Computed values

Compound & Symmetry & Case & Functional & Result \\
\hline
HfTi₇Si₇Ge & Pm & +1.5% biaxial strain in the (001) plane & r2SCAN & DOS within ~0.4 eV of EF 0.383 states/eV per atom; strain energy per atom 6.475 meV per atom; average in-plane normal stress (+ tensile, − compressive) 4.546 GPa \\
CaMnFeP₂ & I4̄m2 & - & PBEsol & a-axis lattice constant 3.823 angstrom; unit-cell edge length c 9.655 angstrom; theoretical density 5.009 g cm⁻³; avg. NN distance rNN 2.356 angstrom; minimum first-shell distance around P 2.190 angstrom; distance from phosphorus to the furthest atom in its first coordination sphere 2.190 angstrom \\
Ti₈CN₃ & P2/m & +4.5% uniaxial strain along [010] & PBE & computed bandgap 0.0 eV \\
Al4AsSb3 & Cm & +1.5% biaxial strain in the (010) plane, other dimensions held & GLLB-SC & computed bandgap 1.5 eV \\